First-principles data

HSE06 run on monoclinic hafnium oxide, Mg_Hf–Sc_Hf, charge 0, spin 1/2, about C1 symmetry, nucleus: O with 3 Hf at 2.05 to 2.12 Å, 3.26 Å from the atom with the most spin finished: Np↑ − Np↓ in the atom's PAW sphere = 0.046 electrons
HSE06 run on monoclinic zirconia (space group P21/c, No. 14), Se_O, charge +3, spin 1/2, on the O site with 3 Zr at a mean 2.09 Å, about C1 symmetry, nucleus: O with 1 Se at 1.90 Å and 3 Zr at 2.23 to 2.26 Å, 1.9 Å from the atom with the most spin (remark: this charge is never the stable one) finished: Np↑ − Np↓ in the atom's PAW sphere = 0.069 electrons